With LDA on r2SCAN+rVV10 geometries, we obtain for a ferroelectric o-phase (Pca21) Hf₀.₅Zr₀.₅O₂ (001) layer between two grounded Mo (110) contacts (8 cation planes, ordered alloy, bcc Mo strained to the film, abrupt single-domain model, polarization relative to cubic fluorite, pointing from bottom to top, one extra H atom between cation planes 6 and 7 from the bottom, one per 79 Å², neutral cell) (remark: not checked against measurements; includes a change in the film far from the defect) a formation energy of the inserted hydrogen atom relative to H₂ at 0 K, uncorrected of 0.79 eV. Calculations on As on Zn's site in ZnTe (F-43m) (charge +1) with PBEsol (remark: from a small supercell, whose images affect the defect strongly) yield an isotropic on-site force constant of As of 6.4 eV/Å². Calculations on Nb(CH₃)₃Cl₂* dissociation into Nb(CH₃)₃Cl* and Cl* on Si-terminated NbSi₂(10-12) with 9.8 preadsorbed H atoms per nm² (1.53 nm² of surface per periodic cell) with harmonic transition-state theory on rev-vdW-DF2 (remark: this method missed its lab check on clean surfaces' barriers; the saddle has no imaginary mode on a rigid slab; the surface itself rearranges; the layer rearranges into a higher form than its reference, and a lower one may exist; may be too fast, as any rise to the separated fragments isn't counted) yield a log10 of the unblocked reaction probability per gas-surface encounter at 300 °C (no blocking by the layer) of -3.6. Calculations on P21/c HfO₂ with 18.8% of the cations replaced by Pr, charge-balanced by O vacancies at 4.69% site concentration (zero pressure, one Hf₂₆Pr₆O₆₁ SQS) with HSE06 (remark: not checked against measurements; 4f levels left out) yield a calculated electronic band gap (counting any defect levels) of 5.50 eV. Calculations on H-doped Σ5 (310)[001] symmetric tilt grain boundary in fcc Al (interstitial, 3.96 solute atoms/nm²) with LAK + Landauer transport (remark: the same calculation in r2SCAN missed its lab check on pure metals' clean boundaries; the solute changed the boundary's structure; may not be converged) yield a Δγ_GB (specific resistance change from the clean GB) of 0.079 fΩ m², an ASR (area-specific resistance) of 0.429 fΩ m², an average reflection probability R of 37.7 % and a Landauer conductance divided by cross-sectional area of 0.8788 ×10¹⁵ S/m². With r2SCAN with HSE06 band edges + a polaron self-interaction correction, we obtain for a Sr_Al center in cubic InAl₃As₄ (P-43m) (alloy with ordered site occupancies) (remark: such peaks were too low in GaN; this method missed its lab check on levels) an emission peak energy for radiative electron capture in charge state 0 of 1.31 eV. Calculations on the reaction SnH4(g) → SnH3* + H* (dissociative adsorption) at the two atoms of one dimer (bare Ge and bare Ge) on clean Si(001) 2×1 (cell cross-section 2.36 nm² parallel to the surface) with transition-state theory on r2SCAN+rVV10 (remark: this method missed its lab check on barriers) yield a log10[k(400 °C)/s⁻¹], starting from the adsorbed state of 9.8, a log10[k(600 °C)/s⁻¹], starting from the adsorbed state of 10.2, a log10[k(800 °C)/s⁻¹], starting from the adsorbed state of 10.5 and a log10[k(1000 °C)/s⁻¹], starting from the adsorbed state of 10.6. With optB86b-vdW, we obtain for a two-layer stack of CdCl₂ over GaSe in parallel orientation with interlayer slip from AbbA BcA to AbbA CaB (atomic planes listed from the bottom, A/B/C for anions, layers strained to share one in-plane unit cell) (remark: not checked against measurements) a cell parameter a of 3.787 angstrom, a change in the electrostatic potential offset (upper vacuum plateau minus lower) of 4.5 mV and a reversible 2D polarisation P_⊥ (half the absolute change in perpendicular dipole moment per unit area) of 0.020 pC/m. With rev-vdW-DF2, we obtain for atomic C adsorbed on Si-terminated Mo3Si(110) precovered with 3.0 CO per nm² (1.35 nm² cell) a minimum adsorbate–surface C–Mo distance of 2.02 angstrom and a minimum adsorbate–surface C–Si distance of 2.10 angstrom. With PBEsol on HSE06 geometries, we obtain for the In_Ga-Cd_Ga complex in GaN (charge +1, spin 1, about C1 symmetry, nucleus: Ga with 4 N at 1.93 to 1.96 Å, 1.96 Å from the atom with the most spin) a ⁶⁹Ga quadrupole coupling constant of 9.35 MHz and an atomic spin population (Voronoi partitioning) of 0.002 electrons. With PBEsol, we obtain for polar Pca2₁ ZrO₂ with cation-site Y and anion-site Cl fractions of 3.12% and 1.56% respectively (zero pressure, single Zr₃₁YO₆₃Cl SQS realization, lowest switching path found with all atoms free to move independently, 32 f.u.) (remark: not checked against measurements) an energy barrier to polarisation reversal, ΔE_b of 38.8 meV per formula unit. Calculations on a bilayer of H-WSeTe (Se-W-Te from the bottom) in AbA AcA stacking (stacking written from the bottom layer up, anion sites capitalized) with rev-vdW-DF2 (remark: not checked against measurements) yield a potential step (top vacuum minus bottom vacuum) of 1281.3 mV.